Simulation summary

- bilayer of SnSSe (S-Sn-Se from the bottom) in AbC BcA stacking, sites lettered from the bottom, anions in capitals: r2SCAN+rVV10 interlayer spacing d (between the facing atomic planes) 3.182 Å, interlayer C-mode frequency (rigid-layer approximation) 14.2 cm-1, wavenumber of the rigid-layer breathing mode 27.9 cm-1
- bilayer CaCl₂ with CdI₂-type layers in parallel AbC BcA registry, sites lettered from the bottom, anions in capitals: r2SCAN+rVV10 interlayer spacing d (between the facing atomic planes) 2.895 Å, interlayer C-mode frequency (rigid-layer approximation) 25.1 cm-1, wavenumber of the rigid-layer breathing mode 40.2 cm-1
- a bilayer of ZrSSe (S-Zr-Se from the bottom) in AbC AcB stacking, sites lettered from the bottom, anions in capitals: r2SCAN+rVV10 interlayer spacing d (between the facing atomic planes) 3.120 Å, interlayer C-mode frequency (rigid-layer approximation) 14.5 cm-1, wavenumber of the rigid-layer breathing mode 33.4 cm-1
- an antiparallel bilayer of H-WTe2 on ZrS2 in AbC AcA stacking, sites lettered from the bottom, anions in capitals, strained to a common lattice: rev-vdW-DF2 (remark: not checked against measurements; rough, as the gap is nearly or fully closed; sensitive to the choice of valence shells) interlayer spacing d (between the facing atomic planes) 3.113 Å
- bilayer of GaSe-type GaInTe2 (Te-In-Ga-Te from the bottom) on GaSe-type GaInTe2 (Te-Ga-In-Te from the bottom) in AbbA BccB stacking, sites lettered from the bottom, anions in capitals: r2SCAN+rVV10 (remark: not checked against measurements) interlayer spacing d (between the facing atomic planes) 3.444 Å, potential step ΔV (upper minus lower vacuum) -25.8 mV, interlayer C-mode frequency (rigid-layer approximation) 11.3 cm-1, wavenumber of the rigid-layer breathing mode 20.1 cm-1, site-averaged interlayer electrostatic potential difference φ_upper − φ_lower -27.2 mV, interlayer charge transfer (electrons moved from the lower to the upper layer) 0.81 ×10¹² cm⁻²
- a bilayer of GaSe-type In2SSe (S-In-In-Se from the bottom) on GaSe-type In2SSe (Se-In-In-S from the bottom) in AbbA BaaB stacking, sites lettered from the bottom, anions in capitals: r2SCAN+rVV10 (remark: not checked against measurements) interlayer spacing d (between the facing atomic planes) 3.012 Å, interlayer C-mode frequency (rigid-layer approximation) 14.7 cm-1, wavenumber of the rigid-layer breathing mode 26.0 cm-1
- bilayer of GaSe-type GaInSe2 (Se-Ga-In-Se from the bottom) on ZrSe2 in AbC AbbA stacking, sites lettered from the bottom, anions in capitals, strained to a common lattice: optB86b-vdW (remark: not checked against measurements; sensitive to the choice of valence shells) interlayer spacing d (between the facing atomic planes) 3.022 Å
- AbC/AbC-stacked HfSSe over HfSe₂ (S, Hf and Se planes from the bottom up), sites lettered from the bottom, anions in capitals, strained to a common lattice: rev-vdW-DF2 (remark: not checked against measurements; sensitive to the choice of valence shells) interlayer spacing d (between the facing atomic planes) 2.987 Å
- bilayer of H-MoSTe (S-Mo-Te from the bottom) in AbA BcB stacking, sites lettered from the bottom, anions in capitals: optB86b-vdW (remark: not checked against measurements; rough, as the gap is nearly or fully closed; sensitive to the choice of valence shells) interlayer spacing d (between the facing atomic planes) 3.158 Å
- van der Waals bilayer of MoSSe in AbA BcB registry with the Se sides of its two Se-Mo-S layers facing each other, at +2% biaxial strain, sites lettered from the bottom, anions in capitals: r2SCAN+rVV10 (remark: not checked against measurements) interlayer spacing d (between the facing atomic planes) 3.275 Å, potential step ΔV (upper minus lower vacuum) -42.7 mV, interlayer C-mode frequency (rigid-layer approximation) 17.9 cm-1, wavenumber of the rigid-layer breathing mode 31.1 cm-1, valence band splitting at the K point (top two bands) 48 meV, site-averaged interlayer electrostatic potential difference φ_upper − φ_lower -41.0 mV
- a bilayer of GaSe-type Ga2SSe (S-Ga-Ga-Se from the bottom) on HfS2 in AbC AccA stacking, sites lettered from the bottom, anions in capitals, strained to a common lattice: LDA (remark: not checked against measurements) interlayer spacing d (between the facing atomic planes) 2.911 Å, potential step ΔV (upper minus lower vacuum) 243.8 mV, interlayer C-mode frequency (rigid-layer approximation) 16.0 cm-1, wavenumber of the rigid-layer breathing mode 31.8 cm-1
- MgCl₂ (top)/GaS (bottom) bilayer with antiparallel orientation and AbbA BaC stacking, sites lettered from the bottom, anions in capitals, strained to a common lattice: rev-vdW-DF2 (remark: not checked against measurements) interlayer spacing d (between the facing atomic planes) 3.154 Å, potential step ΔV (upper minus lower vacuum) 93.9 mV, interlayer C-mode frequency (rigid-layer approximation) 17.5 cm-1, wavenumber of the rigid-layer breathing mode 37.6 cm-1
- a bilayer of MoSiGeN4 (N-Ge-N-Mo-N-Si-N from the bottom) on MoSi2N4 in AbBcBbA BcCaCcB stacking, sites lettered from the bottom, anions in capitals, strained to a common lattice: rev-vdW-DF2 (remark: not checked against measurements) interlayer spacing d (between the facing atomic planes) 2.924 Å, potential step ΔV (upper minus lower vacuum) 698.8 mV, interlayer C-mode frequency (rigid-layer approximation) 17.8 cm-1, wavenumber of the rigid-layer breathing mode 30.7 cm-1
- a parallel bilayer of boron phosphide in Ab Bc stacking, sites lettered from the bottom, anions in capitals: rev-vdW-DF2 (remark: not checked against measurements) interlayer spacing d (between the facing atomic planes) 3.617 Å, potential step ΔV (upper minus lower vacuum) 154.7 mV, interlayer C-mode frequency (rigid-layer approximation) 32.0 cm-1, wavenumber of the rigid-layer breathing mode 70.7 cm-1, site-averaged interlayer electrostatic potential difference φ_upper − φ_lower 154.1 mV
- parallel bilayer of CdI2-type ZnCl2 on GaS in AbbA BcA stacking, sites lettered from the bottom, anions in capitals, strained to a common lattice: rev-vdW-DF2 (remark: not checked against measurements) interlayer spacing d (between the facing atomic planes) 3.128 Å, potential step ΔV (upper minus lower vacuum) 71.4 mV, interlayer C-mode frequency (rigid-layer approximation) 16.1 cm-1, wavenumber of the rigid-layer breathing mode 33.3 cm-1
- bilayer GaSe-type Ga₂SeTe, AbbA BccB stacking, top layer flipped relative to the bottom one so that Se faces Se, top layer Se-Ga-Ga-Te from the bottom, sites lettered from the bottom, anions in capitals: optB86b-vdW (remark: not checked against measurements; sensitive to the choice of valence shells) interlayer spacing d (between the facing atomic planes) 3.133 Å